Relaxed structures from a DFT study of a Si dangling bond (backed by one Ge, one O and one Si) near the interface of HfO2/SiO2 on Si0.5Ge0.5(001) strained to Si

They can include metastable forms and reference structures, such as a clean host or a free molecule. Learned potentials proposed many of the starting structures, and made any amorphous part.

A reaction's end (Ge40H4Hf33O130Si82, charge +1, net moment 1 μB), relaxed in HSE06:
289
Lattice="10.8885 0 0 0 10.8885 0 1.0953 -0.3708 38.3968" pbc="T T T"
O 2.906 2.569 0.078
O 8.348 8.081 0.09
Si 9.481 9.238 0.145
Si 1.45 1.905 0.187
Si 4.034 3.779 0.186
Si 1.983 7.023 0.235
Si 4.122 9.357 0.268
Si 7.5 1.777 0.419
Si 7.25 6.922 0.351
Si 9.119 3.59 0.45
H 1.91 0.43 0.652
Si 0.22 8.066 1.445
Si 8.48 0.003 1.56
Si 5.682 2.725 1.556
Si 3.02 5.433 1.564
Ge 5.658 8.14 1.588
Si 8.329 5.377 1.697
Ge 10.929 2.807 1.768
Si 3.062 10.756 1.778
Si 4.328 1.416 2.998
Ge 1.575 4.186 3.023
Ge 4.318 6.758 3.048
Si 9.779 6.759 2.954
Ge 1.522 9.407 2.979
Ge 7.039 9.578 2.968
Ge 9.747 1.239 3.13
Ge 6.957 4.055 3.088
Si 8.405 8.137 4.315
Si 5.617 -0.019 4.393
Si 2.921 2.729 4.359
Si 8.379 2.691 4.438
Si 0.173 5.466 4.441
Si 2.953 8.143 4.413
Ge 5.654 5.434 4.528
Ge 0.265 10.801 4.503
Ge 7.005 1.327 5.8
Ge 1.628 1.376 5.842
Ge 4.208 4.059 5.848
Si 9.734 4.059 5.812
Ge 1.579 6.794 5.812
Ge 7.082 6.845 5.844
Si 4.289 9.51 5.806
Ge 9.682 9.457 5.831
Si 2.97 -0.018 7.219
Si 8.372 -0.011 7.209
Ge 5.635 2.7 7.221
Si 11.069 2.704 7.214
Si 8.409 5.415 7.215
Si 2.917 5.464 7.241
Si 5.636 8.164 7.218
Ge 11.088 8.127 7.252
Si 9.714 1.336 8.594
Ge 1.567 4.076 8.605
Ge 7.015 4.087 8.627
Si 4.291 6.79 8.61
Ge 1.583 9.533 8.63
Ge 7.037 9.511 8.613
Ge 4.282 1.345 8.662
Ge 9.709 6.767 8.675
Si 11.019 -0.04 9.986
Si 8.36 2.672 9.991
Si 2.962 2.779 10.018
Si 5.612 5.429 10.014
Si 2.966 8.151 9.996
Ge 5.695 -0.004 10.062
Ge 11.096 5.407 10.085
Si 8.374 8.169 10.055
Ge 1.562 1.345 11.257
Ge 9.636 4.041 11.432
Ge 1.609 6.834 11.442
Ge 6.985 6.785 11.408
Ge 4.316 9.492 11.433
Ge 7.053 1.369 11.519
Si 4.315 4.094 11.463
Si 9.701 9.519 11.459
Si 2.943 0.067 12.662
Ge 11.059 2.612 12.723
Si 8.316 5.447 12.831
Si 2.996 5.494 12.831
Si 11.071 8.168 12.814
Si 8.354 -0.076 12.925
Si 5.636 2.727 12.891
Ge 5.685 8.15 12.926
Ge 1.567 4.058 14.016
Ge 1.632 9.588 14.046
Si 4.258 1.295 14.168
Si 9.705 6.803 14.17
Ge 9.755 1.262 14.27
Ge 6.976 4.107 14.321
Ge 4.221 6.863 14.389
Ge 7.046 9.501 14.486
Si 10.91 5.203 15.348
Si 2.651 2.496 15.377
Si 0.562 0.172 15.523
Si 8.711 2.961 15.497
Si 3.282 8.776 15.539
Si 5.071 10.421 15.521
Si 5.858 5.758 15.664
Si 8.275 7.815 15.775
O 1.579 1.385 15.905
O 9.826 4.089 15.929
O 7.072 6.762 16.074
H 0.77 5.847 16.445
O 3.094 3.293 16.716
O 8.172 2.204 16.831
H 5.318 0.01 16.91
O 11.233 10.257 16.929
O 2.521 8.674 17.01
O 5.136 5.409 17.071
O 8.971 8.056 17.244
Si 1.32 9.358 17.885
O 6.5 3.557 18.234
Si 7.881 2.723 18.337
Si 2.613 3.361 18.263
O 10.072 5.9 18.313
O 1.096 3.97 18.373
Si 5.33 4.641 18.469
Si 9.83 7.487 18.512
O 11.266 8.226 18.542
O 9.256 3.468 18.8
O 2.688 1.877 18.868
O 3.842 4.186 18.951
Si 10.537 4.481 18.963
O 1.998 10.243 19.05
O 7.477 1.504 19.286
O 5.947 5.573 19.634
Si 2.093 0.76 19.854
O 9.046 7.745 19.933
O 0.591 1.275 20.213
O 6.689 10.08 20.292
O 10.752 4.718 20.532
Si 7.556 0.549 20.572
O 9.152 0.266 20.754
Si 6.4 5.194 21.143
O 2.963 0.611 21.195
Si 10.41 1.04 21.373
O 7.844 4.543 21.408
Si 9.225 7.994 21.532
Hf 6.02 8.808 21.621
O 5.3 4.166 21.775
O 6.395 6.669 21.833
O 10.388 8.952 21.913
O 7.101 1.211 21.962
O 3.277 5.776 21.995
Hf 9.737 4.475 22.143
O 10.051 2.422 22.215
O 4.175 8.247 22.205
O 7.88 8.566 22.348
O 9.341 6.583 22.381
O 2.867 3.169 22.505
Si 3.907 4.385 22.526
O 1.581 7.718 22.471
O 11.057 0.288 22.655
Si 3.041 7.205 22.693
O 5.44 10.272 22.899
Hf 3.157 1.056 23.109
Hf 0.719 9.249 23.441
O 11.297 4.823 23.468
Hf 7.603 6.652 23.644
O 2.614 9.976 23.604
Hf 6.6 0.864 23.849
O 4.915 1.958 23.896
O 1.599 1.837 24.044
O 6.491 5.029 24.149
O 3.86 4.619 24.179
Hf 10.453 1.56 24.266
O 8.424 2.005 24.324
O 8.875 4.884 24.264
O 3.371 7.228 24.367
O 5.903 7.628 24.363
Hf 4.465 9.209 24.442
Hf 1.86 3.848 24.495
Hf 10.446 6.052 25.046
O 11.483 7.847 24.977
O 8.751 7.461 25.098
O 10.655 10.63 25.052
O 6.234 10.175 25.22
Hf 7.521 3.628 25.333
Hf 5.062 5.941 25.309
O 3.727 0.359 25.383
O 11.02 3.085 25.577
O 1.395 5.503 25.776
O 6.594 1.697 25.853
Hf 4.558 2.216 26.025
O 2.731 3.026 26.214
O 5.607 4.031 26.257
Hf 2.174 7.337 26.326
O 3.725 8.796 26.342
O 6.716 6.293 26.648
O 3.774 6.049 26.831
O 8.627 9.788 26.839
O 9.804 6.017 26.922
Hf 6.845 -0.224 27.076
Hf 8.321 7.602 27.095
Hf 10.546 10.448 27.101
O 1.472 0.793 27.176
O 8.005 3.775 27.231
O 1.298 9.141 27.189
Hf 3.037 10.494 27.219
O 9.947 1.476 27.364
Hf 0.954 2.732 27.471
O 4.707 0.923 27.668
O 6.528 8.84 27.881
Hf 6.528 4.941 28.21
O 9.995 7.954 28.338
O 1.954 6.917 28.386
O 7.279 1.16 28.506
O 10.407 3.934 28.517
O 2.259 3.804 28.642
Hf 8.891 2.522 28.694
O 4.924 3.7 28.787
Hf 3.394 5.489 28.805
O 8.043 6.194 28.859
Hf 9.976 5.88 29.056
O 5.234 6.415 29.166
O 2.788 9.732 29.184
O 10.638 10.347 29.188
Hf 0.85 8.531 29.289
Hf 5.614 1.907 29.512
O 0.942 1.885 29.677
O 7.31 3.483 29.729
Hf 5.794 8.347 29.703
O 5.421 10.493 29.96
O 3.756 1.526 30.226
O 11.08 6.963 30.437
Hf 2.376 2.985 30.515
O 9.286 1.897 30.59
O 2.918 5.123 30.698
O 7.403 8.226 30.694
Hf 3.629 10.38 30.824
Hf 10.909 0.507 30.89
O 9.552 4.682 31.048
O 4.434 8.495 31.214
O 0.926 9.38 31.202
O 5.87 2.525 31.569
Hf 7.944 3.259 31.71
O 1.97 0.868 31.913
O 1.073 3.71 31.969
Si 10.594 4.526 32.256
Si 7.734 8.43 32.256
O 3.516 3.405 32.396
O 7.105 4.942 32.427
Hf 11.178 7.888 32.449
O 9.191 7.873 32.535
O 9.902 0.113 32.593
O 2.414 7.236 32.582
O 7.481 9.974 32.632
Si 4.845 2.625 32.832
Hf 2.524 5.21 32.758
O 11.255 5.829 32.928
O 7.832 1.725 32.956
O 3.244 9.863 33.017
O 6.529 7.614 33.078
Si 8.432 0.265 33.23
O 4.273 1.15 33.226
Si 2.77 0.494 33.293
O 4.755 5.975 33.264
Hf 4.083 7.973 33.261
O 9.764 3.616 33.356
Si 6.4 5.967 33.414
O 5.443 3.334 34.181
O 11.216 8.713 34.267
O 1.933 0.812 34.606
O 2.47 5.224 34.731
O 7.192 5.882 34.845
O 8.293 0.076 34.858
Si 9.978 3.463 35.003
O 3.452 7.645 35.14
O 11.516 2.943 35.327
O 8.816 2.519 35.572
O 9.642 4.927 35.574
O 9.288 7.475 35.607
Si 1.949 2.022 35.676
O 3.495 2.552 35.668
Si 5.127 2.787 35.689
Si 2.484 6.476 35.741
Si 10.792 8.134 35.695
O 6.219 1.571 35.823
Si 8.503 6.074 35.786
Si 7.833 1.252 35.854
O 11.866 6.987 36.072
O 5.43 3.734 36.991
O 10.854 9.201 36.962
O 1.784 1.386 37.168
O 2.923 5.9 37.209
O 7.911 5.954 37.3
O 8.156 0.797 37.365
H 10.735 3.621 37.526
O 4.023 7.947 38.277
